Calculated properties

the BiPb$_{2}$ScO$_{6}$ (0 1 0) surface [P2$_{1}$/c] (thickness t = 5.8 Å) was studied in HISS+SOC, where its calculated electronic band gap equals 3.29 eV.
Bi$_{3}$Pd$_{4}$In [Imm2] was studied in PBEsol, where its calculated electronic band gap equals 0.00 eV.
Within HSE06, the AgScTe$_{2}$O$_{8}$ (0 1 0) surface [Cmmm] (thickness t = 10.7 Å) is found to have a calculated electronic band gap of 1.12 eV.
Within r2SCAN+rVV10, the Mg$_{3}$SSe$_{2}$ (0 1 0) surface [Cc] (thickness t = 18.6 Å) is found to have a calculated electronic band gap of 3.39 eV.
Within HSE12, TiTaNi2Al4 [Pmm2] is found to have a calculated electronic band gap of 0.00 eV.
Rh$_{2}$TaMg [P4/mmm] was studied in HSEsol+SOC, where its calculated electronic band gap equals 0.00 eV.
zircon-type samarium chromate(V) was studied in PBEsol, where its calculated electronic band gap equals 0.00 eV.
ScNaK$_{2}$F$_{6}$ [I4/m] was studied in PBEsol, where its calculated electronic band gap equals 7.05 eV.
Experiment gives AlAu2 (phase not stated) a band gap of 0 eV (metallic, no gap). AlAu$_{2}$ [Cmc2$_{1}$] was studied in GAM, where its calculated electronic band gap equals 0.00 eV.
Within HSE06, the In$_{2}$Zn$_{4}$Zr$_{3}$ (1 1 0) surface [C2/m] (thickness t = 7.9 Å) is found to have a calculated electronic band gap of 0.00 eV.
ScGe$_{2}$TaO$_{8}$ [I$\bar{4}$m2] was studied in LDA, where its calculated electronic band gap equals 3.74 eV.
Within HSE06, Pb₅STeSe₃ [Imm2] is found to have a calculated electronic band gap of 0.71 eV.